Calculated properties

| Formula | Symmetry | Case | Method | Remark | Result |
|---|---|---|---|---|---|
| ZrTiTa2Si8 | Amm2 | neutral Si vacancy (next to 4 Si, 2 Ta and 2 Ti), 36-atom cell | AM05 | - | average DOS within approximately ±0.4 eV of the Fermi level 0.361 states/eV per atom |
| CaTi₂O₄ | Cmcm | Mg dopant on a Ti site, 1-in-12 replacement | GGA-PBEsol | - | average DOS within approximately ±0.4 eV of the Fermi level 0.387 states/eV per atom |
| Au₂Bi₃ | P6₃/mmc | neutral H interstitial defect, supercell of 30 atoms | GGA-PBEsol | - | average DOS within approximately ±0.4 eV of the Fermi level 0.366 states/eV per atom |
| Cd₄SnS₅ | I4/mmm | neutral S vacancy (next to 2 Cd and 4 Sn), supercell of 50 atoms | GGA-PBEsol | - | average DOS within approximately ±0.4 eV of the Fermi level 0.107 states/eV per atom |
| Sc₃ZnAl₃Si₂ | P6̄2m | Au dopant on a Zn site, 16.7% Au substitution | HSE | - | average DOS within approximately ±0.4 eV of the Fermi level 0.368 states/eV per atom |
| Ti₂TaSb | P4₂/mmc | - | r²SCAN+SOC | - | average DOS within approximately ±0.4 eV of the Fermi level 1.200 states/eV per atom |
| Pd₉AgSn₂ | P4/mmm | neutral Sn vacancy, supercell of 24 atoms | HSE | - | average DOS within approximately ±0.4 eV of the Fermi level 0.633 states/eV per atom |
| Sc2Si3 | Fdd2 | Lu substituting for Sc, 1 in 12 | r²SCAN | - | average DOS within approximately ±0.4 eV of the Fermi level 0.356 states/eV per atom |
| La₉Ru₄In₅ | I4/mmm | - | GGA-PBEsol | - | average DOS within approximately ±0.4 eV of the Fermi level 0.793 states/eV per atom |
| LaAuCu₄ | F4̄3m | Cd dopant on an Au site, 1-in-4 replacement | vdW-DF-C09 | - | average DOS within approximately ±0.4 eV of the Fermi level 0.432 states/eV per atom |
| Zr2InN | P63/mmc | P substituting for N, 1 in 8 | SCAN+rVV10 | - | average DOS within approximately ±0.4 eV of the Fermi level 0.398 states/eV per atom |
| NbMo5Ir2 | P-4m2 | Ti substituting for Mo (site 1 of 2), 1 in 20 | GGA-PBEsol | - | average DOS within approximately ±0.4 eV of the Fermi level 1.013 states/eV per atom |
| HfTaSnSe₆ | Cm | neutral H interstitial defect, supercell of 27 atoms | HSE06+D3(BJ) | - | average DOS within approximately ±0.4 eV of the Fermi level 0.157 states/eV per atom |
| Ca4Ir2PdPtN4 | Fmmm | - | mBEEF | - | average DOS within approximately ±0.4 eV of the Fermi level 0.353 states/eV per atom |
| La₃ScZn₄ | P4/mmm | - | GGA-PBEsol | - | average DOS within approximately ±0.4 eV of the Fermi level 0.984 states/eV per atom |
| Ti₃WZn₂ | P4/mmm | Au dopant on a Zn site, 1-in-8 replacement | SG4 | - | average DOS within approximately ±0.4 eV of the Fermi level 0.906 states/eV per atom |
| Ti₂TaNbC₄ | Pmmm | P dopant on a C site (next to 2 Ta and 4 Ti), 1-in-16 replacement | HSE | - | average DOS within approximately ±0.4 eV of the Fermi level 0.240 states/eV per atom |
| CoNiB | Fdd2 | Ga dopant on a Co site, 1-in-8 replacement | r²SCAN | - | average DOS within approximately ±0.4 eV of the Fermi level 0.654 states/eV per atom |
| YPt₂Al₃ | P3̄m1 | neutral Pt vacancy, supercell of 54 atoms | BEEF-vdW | doubtful | average DOS within approximately ±0.4 eV of the Fermi level 0.399 states/eV per atom |
| sudovikovite (PtSe₂) | - | Ta dopant on a Pt site, 1-in-18 replacement | HSE | - | average DOS within approximately ±0.4 eV of the Fermi level 0.204 states/eV per atom |
| CaMg₁₄Zr | P4/mmm | - | r²SCAN-L | - | average DOS within approximately ±0.4 eV of the Fermi level 0.578 states/eV per atom |
| YNb₂Pd₉ | I4/mmm | Co dopant on a Pd site (site 1 of 4), 1-in-18 replacement | optPBE-vdW | - | average DOS within approximately ±0.4 eV of the Fermi level 0.580 states/eV per atom; spin polarization near E_F -19.56 %; net μ_spin per cell 1.329 μB; maximum local spin moment 1.383 μB |
| Nb₃Si₂ | P4/mbm | Sr dopant on a Nb site (6-fold site), 1-in-18 replacement | r²SCAN+SOC | - | average DOS within approximately ±0.4 eV of the Fermi level 0.488 states/eV per atom |
| Hf₂TiNbSi₈ | Pm | Zr dopant on a Hf site (site 1 of 2), 1-in-4 replacement | HSE | - | average DOS within approximately ±0.4 eV of the Fermi level 0.279 states/eV per atom |
| Ta3Sn | P4/mmm | As substituting for Sn, 1 in 8 | GGA-PBEsol | - | average DOS within approximately ±0.4 eV of the Fermi level 0.698 states/eV per atom |
| CrAl₃ | I4/mmm | Mo dopant on a Cr site, 1-in-8 replacement | GGA-PBEsol | - | average DOS within approximately ±0.4 eV of the Fermi level 0.416 states/eV per atom; spin polarization near E_F -1.34 %; net μ_spin per cell 0.867 μB; maximum local spin moment 1.895 μB |
| Pt₆AuCu₅ | Immm | - | r²SCAN+SOC | - | average DOS within approximately ±0.4 eV of the Fermi level 0.926 states/eV per atom |
| SnSi7 | P21/m | neutral F interstitial, 32-atom cell | LDA | - | average DOS within approximately ±0.4 eV of the Fermi level 0.079 states/eV per atom |
| NpIr₂Si₂ | Cmme | - | GGA-PBEsol | not the ground state | average DOS within approximately ±0.4 eV of the Fermi level 1.606 states/eV per atom; spin polarization near E_F 67.99 %; maximum local spin moment 3.319 μB |
| Sc4Pt2CuZn | C2/m | - | rev-vdW-DF2 | - | average DOS within approximately ±0.4 eV of the Fermi level 0.673 states/eV per atom |
| AuAg₂In | P4/mmm | - | r²SCAN | - | average DOS within approximately ±0.4 eV of the Fermi level 0.309 states/eV per atom |
| Sn₂Si₄CGe₅ | R3 | Sb dopant on a Sn site (next to 4 Ge), 12.5% Sb substitution | r²SCAN | - | average DOS within approximately ±0.4 eV of the Fermi level 0.172 states/eV per atom |